Simulation summary

With r²SCAN+U+rVV10, we obtain for MnNpI6 [P-31m, #162] a Mn 3d PDOS per atom integrated over occupied states of 5.3, a band center ε_3d − E_VBM of occupied Mn states of -3.90 eV, a Np 6d PDOS per atom integrated over occupied states of 2.4, a Np 5f PDOS per atom integrated over occupied states of 4.0, a band center ε_5f − E_VBM of occupied Np states of -0.92 eV and an I 5p PDOS per atom integrated over occupied states of 5.2.